Within PBEsol, B substituting for Si (site 10 of 11) in GeSi15 (Amm2) (1 in 30) is found to have a lattice constant a of 3.812 Å, a lattice constant b of 7.616 Å, a lattice constant c of 21.70 Å, a mean distance from the doped site to its 4 nearest neighbours of 2.071 Å and a change in volume per atom of -2.959 %.
Within r²SCAN, Bi substituting for S (site 4 of 5) in 15R-ZnS (R3m) (1 in 20) is found to have a lattice constant a of 3.828 Å, a lattice constant c of 47.41 Å, a mean distance from the doped site to its 4 nearest neighbours of 2.596 Å and a change in volume per atom of 2.438 %.
Within SevenNet-0+D3(BJ) (machine-learned potential), the (010) InGa₂As₃ surface (Imm2) (18.3 Å thick film) is found to have a surface energy of 0.72 J/m².
Within PBEsol, a neutral Ag vacancy (next to 1 S and 5 Se) in Ag4Bi4Se7S (R3m) (32-atom cell, from the pure elements) is found to have a defect formation energy of 0.13 eV.
Within HSE06, a nanosheet of titanium disulfide (P6₃/mmc) (2 ML) is found to have an electron affinity of 5.77 eV.
Within PBE, the (100) VWC surface (Pmn2₁) (7.4 Å thick film) is found to have a mean distance to the nearest neighbour of 2.012 Å, a distance between the film's outermost nuclei of 6.112 Å and a shortest distance between two atoms of 1.931 Å.
Within PBE+D3(BJ), a nanosheet of WMoSe₄ (Pmma) (thickness 1 layer) is found to have an electron affinity of 3.67 eV.
Within LDA, the (11-20) Cd₃SeTe₂ surface (P3m1) (8.9 Å thick film) is found to have an electron affinity of 4.23 eV.
The (100) surface of YScN2 (P4/nmm) (6.7 Å film) was studied in HSE06, where its computed band gap equals 1.81 eV.
Within r²SCAN+rVV10, cadmium substituting for rhenium in ReRu₃ (P6₃/mmc) (1 out of 6) (remark: doubtful: it includes the strain energy of another functional's geometry) is found to have a substitution energy of 2.36 eV.
the (0001) hexagonal vanadium disilicide surface (8.5 Å thick film) was studied in r²SCAN, where its net moment equals 0.29 μB per atom.
Within PBEsol, B substituting for C in Si2CGe (R3m) (1 in 16) is found to have a lattice constant a of 3.349 Å, a lattice constant c of 18.20 Å, a mean distance from the doped site to its 4 nearest neighbours of 2.026 Å and a change in volume per atom of 0.576 %.
The (100) surface of In2O3 (C2/m) (6.4 Å film) was studied in PBE, where its mean distance to the nearest neighbour equals 2.092 Å, its distance between the film's outermost nuclei equals 4.460 Å and its shortest distance between two atoms equals 2.071 Å.
Tin substituting for zirconium (site 1 of 2) in HfZr₄N₅ (R-3m) (Sn doping level: 8.33%) was studied in PBE, where its density of states within about 0.4 eV of the Fermi level equals 0.311 states/eV per atom.
Within PET-OMat-S (machine-learned potential), PtFeCoNi₅ (Immm) is found to have an energy of formation of -0.06 eV per atom.
the (11-20) MnZnTe₂ surface (R3m) (8.7 Å thick film) was studied in PBE (remark: not the ground state), where its net moment equals 1.25 μB per atom.
Within PBE, the (11-20) PbSiGe₂ surface (R3m) (8.3 Å thick film) is found to have a work function of 4.53 eV.
Within r²SCAN, vanadium substituting for tantalum in TaNb₂WRu₂ (P4mm) (1 out of 4) is found to have a lattice constant a of 3.178 Å, a lattice constant c of 9.500 Å, a mean distance from the doped site to its 8 nearest neighbours of 2.730 Å and a change in volume per atom of -1.128 %.
the (001) NbW₂Si₆ surface (Fmmm) (6.8 Å thick film) was studied in PBEsol, where its density of states within about 0.2 eV of the Fermi level equals 0.638 states/eV per atom.
Within PBEsol, sulfur substituting for tellurium in rhombohedral germanium telluride (1 out of 16) is found to have a lattice constant a of 4.135 Å, a lattice constant c of 10.44 Å, a mean distance from the doped site to its 6 nearest neighbours of 2.878 Å and a change in volume per atom of -1.113 %.
Antimony substituting for sulfur in marcasite iron disulfide (Pnnm) (1 out of 16) was studied in PBE, where its lattice constant a equals 4.531 Å, its lattice constant b equals 5.483 Å, its lattice constant c equals 3.400 Å, its mean distance from the doped site to its 4 nearest neighbours equals 2.437 Å and its change in volume per atom equals 3.764 %.
A neutral Ta vacancy in Ti2TaN3 (P-3m1) (48-atom cell) was studied in SCAN, where its density of states within about 0.4 eV of the Fermi level equals 0.378 states/eV per atom.
Within r²SCAN+D4, the (001) surface of ZnSb2 (Pa-3) (9.8 Å film) is found to have a work function of 4.17 eV.
Within PW91, the (10-10) surface of CrTaC2 (R-3m) (4.4 Å film) is found to have a computed band gap of 0.00 eV.
The (110) surface of LuAuSn (F-43m) (7.0 Å film) was studied in r²SCAN+D3(BJ), where its computed band gap equals 0.00 eV.
Neutral antisite arsenic on the phosphorus sublattice in InBPAs (P3m1) (36-atom supercell) was studied in PBE, where its density of states within about 0.4 eV of the Fermi level equals 0.087 states/eV per atom.
The (100) surface of monoclinic GaAlO3 (C2/m) (11.7 Å film) was studied in PBEsol, where its surface energy equals 0.77 J/m².
A neutral silicon interstitial in YScSi₂O₇ (C2/m) (44 atoms per supercell, pure elements as reference) was studied in r²SCAN, where its defect formation energy equals 4.94 eV.
Within PBEsol, the (10-10) 2H-silicon carbide surface (P6₃mc) (10.7 Å thick hydrogen-passivated film) is found to have an electron affinity of 2.36 eV.
Within r²SCAN, a neutral scandium monovacancy in FeScO₃ (R32) (40-atom supercell) is found to have a net spin moment of the cell of 3 μB and a largest spin moment on one atom of 3.799 μB.
Within PBEsol, a thin film exposing the (110) face of PtGa (~10 Å thick) is found to have a lattice constant a of 4.902 Å, a lattice constant b of 6.933 Å, a mean distance to the nearest neighbour of 2.522 Å and a height between the outermost atoms of 9.745 Å.
MgSnSiO₅ (Amm2) was studied in SevenNet-0 (machine-learned potential), where its energy of formation equals -2.18 eV per atom.